Compound & Symmetry & Method & Result \\
\hline
AlZnAuNb & Pmmm, #47 & r²SCAN & Au-site V$_{zz}$ 29.6 ×10²¹ V/m²; asymmetry parameter η of the Au EFG tensor 0.13 \\
Ca2NbIr3 & P63/mmc & r²SCAN & Ir-site V$_{zz}$ 32.6 ×10²¹ V/m²; asymmetry parameter η of the Ir EFG tensor 0.27; Ir quadrupolar coupling constant C$_{Q}$ (absolute value) 643 MHz; max. NQR freq. (Ir) 325 MHz \\
PtCaBaSi$_{3}$ & Fmmm, #69 & r²SCAN & Pt-site V$_{zz}$ 44.7 ×10²¹ V/m²; asymmetry parameter η of the Pt EFG tensor 0.00 \\
SnPt$_{2}$Ni$_{8}$ & C2/m, #12 & r²SCAN & Pt-site V$_{zz}$ 3.71 ×10²¹ V/m²; asymmetry parameter η of the Pt EFG tensor 0.73 \\
GaPtScGe & C2/m, #12 & r²SCAN & Pt-site V$_{zz}$ 9.73 ×10²¹ V/m²; asymmetry parameter η of the Pt EFG tensor 0.36 \\
BaPt4Ga4 & P42/nmc & r²SCAN & Pt-site V$_{zz}$ -23.8 ×10²¹ V/m²; asymmetry parameter η of the Pt EFG tensor 0.41 \\
Na2YHgF8 & P-1 & r²SCAN & Hg-site V$_{zz}$ -9.96 ×10²¹ V/m²; asymmetry parameter η of the Hg EFG tensor 0.10; Hg quadrupolar coupling constant C$_{Q}$ (absolute value) 93.2 MHz; max. NQR freq. (Hg) 46.7 MHz \\
La4Ir2Pd & C2/m & r²SCAN & Ir-site V$_{zz}$ -22.9 ×10²¹ V/m²; asymmetry parameter η of the Ir EFG tensor 0.20; Ir quadrupolar coupling constant C$_{Q}$ (absolute value) 452 MHz; max. NQR freq. (Ir) 228 MHz \\
filled skutterudite NdOs4As12 & - & r²SCAN & Os-site V$_{zz}$ 15.2 ×10²¹ V/m²; asymmetry parameter η of the Os EFG tensor 0.00; Os quadrupolar coupling constant C$_{Q}$ (absolute value) 317 MHz; max. NQR freq. (Os) 158 MHz \\
PtHgCs$_{2}$Cl$_{6}$ & I4/mmm, #139 & r²SCAN+rVV10 & Hg-site V$_{zz}$ -51.1 ×10²¹ V/m²; asymmetry parameter η of the Hg EFG tensor 0.00; Hg quadrupolar coupling constant C$_{Q}$ (absolute value) 479 MHz; max. NQR freq. (Hg) 239 MHz \\
UHgCuI$_{6}$ & C2, #5 & r²SCAN+rVV10 & Hg-site V$_{zz}$ -20.5 ×10²¹ V/m²; asymmetry parameter η of the Hg EFG tensor 0.15 \\
YAuSe2 & Ima2 & r²SCAN & Au-site V$_{zz}$ -28.7 ×10²¹ V/m²; asymmetry parameter η of the Au EFG tensor 0.64; Au quadrupolar coupling constant C$_{Q}$ (absolute value) 380 MHz; max. NQR freq. (Au) 203 MHz \\
PtRu$_{6}$V$_{5}$ & Immm, #71 & r²SCAN & Pt-site V$_{zz}$ 8.09 ×10²¹ V/m²; asymmetry parameter η of the Pt EFG tensor 0.33 \\
Os$_{2}$Ba$_{5}$O$_{9}$Br$_{2}$ & P6$_{3}$/mmc, #194 & r²SCAN & Os-site V$_{zz}$ 3.83 ×10²¹ V/m²; asymmetry parameter η of the Os EFG tensor 0.05; Os quadrupolar coupling constant C$_{Q}$ (absolute value) 79.6 MHz; max. NQR freq. (Os) 39.8 MHz; Br-site V$_{zz}$ -0.027 ×10²¹ V/m²; asymmetry parameter η of the Br EFG tensor 0.34 \\
InAu$_{2}$Mg$_{3}$ & P4/mmm, #123 & r²SCAN & Au-site V$_{zz}$ 2.53 ×10²¹ V/m²; asymmetry parameter η of the Au EFG tensor 0.00; Au quadrupolar coupling constant C$_{Q}$ (absolute value) 33.4 MHz; max. NQR freq. (Au) 16.7 MHz \\
HgNaCsCl$_{4}$ & P2$_{1}$/m, #11 & r²SCAN+rVV10 & Hg-site V$_{zz}$ -21.1 ×10²¹ V/m²; asymmetry parameter η of the Hg EFG tensor 0.86; Hg quadrupolar coupling constant C$_{Q}$ (absolute value) 198 MHz; max. NQR freq. (Hg) 110 MHz \\
SrPt2In & R-3m & r²SCAN & Pt-site V$_{zz}$ 20.3 ×10²¹ V/m²; asymmetry parameter η of the Pt EFG tensor 0.00 \\
InPtAu$_{2}$ & I$\bar{4}$m2, #119 & r²SCAN & Pt-site V$_{zz}$ 3.38 ×10²¹ V/m²; asymmetry parameter η of the Pt EFG tensor 0.07 \\
SnAuPtPd & I$\bar{4}$m2, #119 & r²SCAN & Pt-site V$_{zz}$ 7.59 ×10²¹ V/m²; asymmetry parameter η of the Pt EFG tensor 0.00 \\
Rb5OsO6 & C2/m & r²SCAN & Os-site V$_{zz}$ 19.8 ×10²¹ V/m²; asymmetry parameter η of the Os EFG tensor 0.09; Os quadrupolar coupling constant C$_{Q}$ (absolute value) 411 MHz; max. NQR freq. (Os) 206 MHz \\
Zn$_{3}$Au$_{2}$Ca$_{2}$ & C2/m, #12 & r²SCAN & Au-site V$_{zz}$ 18.5 ×10²¹ V/m²; asymmetry parameter η of the Au EFG tensor 0.22 \\
PuAuKSe$_{3}$ & Cmcm, #63 & r²SCAN+rVV10 & Au-site V$_{zz}$ -12.5 ×10²¹ V/m²; asymmetry parameter η of the Au EFG tensor 0.27 \\
IrRb$_{3}$Cs$_{2}$O$_{6}$ & C2/m, #12 & r²SCAN & Ir-site V$_{zz}$ -16.0 ×10²¹ V/m²; asymmetry parameter η of the Ir EFG tensor 0.22 \\
Au$_{2}$Gd & I4/mmm, #139 & r²SCAN & Au-site V$_{zz}$ -9.45 ×10²¹ V/m²; asymmetry parameter η of the Au EFG tensor 0.08 \\
In$_{3}$Ir$_{2}$ & Immm, #71 & r²SCAN & Ir-site V$_{zz}$ -13.2 ×10²¹ V/m²; asymmetry parameter η of the Ir EFG tensor 0.09; Ir quadrupolar coupling constant C$_{Q}$ (absolute value) 260 MHz; max. NQR freq. (Ir) 130 MHz \\
PtRhSr$_{4}$ & C2/c, #15 & r²SCAN & Pt-site V$_{zz}$ 9.79 ×10²¹ V/m²; asymmetry parameter η of the Pt EFG tensor 0.20 \\
Al$_{8}$IrY$_{2}$ & P4/mmm, #123 & r²SCAN & Ir-site V$_{zz}$ 3.54 ×10²¹ V/m²; asymmetry parameter η of the Ir EFG tensor 0.00; Ir quadrupolar coupling constant C$_{Q}$ (absolute value) 69.9 MHz; max. NQR freq. (Ir) 35.0 MHz \\
AuAg$_{4}$Pd$_{5}$ & P4/mmm, #123 & r²SCAN & Au-site V$_{zz}$ -1.05 ×10²¹ V/m²; asymmetry parameter η of the Au EFG tensor 0.00; Au quadrupolar coupling constant C$_{Q}$ (absolute value) 13.9 MHz; max. NQR freq. (Au) 6.93 MHz \\
Mg4Au2Ga3 & P-1 & r²SCAN & Au-site V$_{zz}$ -14.4 ×10²¹ V/m²; asymmetry parameter η of the Au EFG tensor 0.97; Au quadrupolar coupling constant C$_{Q}$ (absolute value) 191 MHz; max. NQR freq. (Au) 109 MHz \\
InAuHf & I4/mmm, #139 & r²SCAN & Hf-site V$_{zz}$ 17.2 ×10²¹ V/m²; Hf quadrupolar coupling constant C$_{Q}$ (absolute value) 1399 MHz; max. NQR freq. (Hf) 300 MHz; Au-site V$_{zz}$ -15.4 ×10²¹ V/m²; asymmetry parameter η of the Au EFG tensor 0.00 \\
ordered HgTe$_{0.5}$S$_{0.5}$ & I$\bar{4}$2d, #122 & r²SCAN+rVV10 & Hg-site V$_{zz}$ -4.96 ×10²¹ V/m²; asymmetry parameter η of the Hg EFG tensor 0.62; Hg quadrupolar coupling constant C$_{Q}$ (absolute value) 46.4 MHz; max. NQR freq. (Hg) 24.7 MHz \\
ZrAuBa$_{2}$Te$_{5}$ & Cmc2$_{1}$, #36 & r²SCAN+rVV10 & Au-site V$_{zz}$ -3.02 ×10²¹ V/m²; asymmetry parameter η of the Au EFG tensor 0.07; Au quadrupolar coupling constant C$_{Q}$ (absolute value) 40.0 MHz; max. NQR freq. (Au) 20.0 MHz \\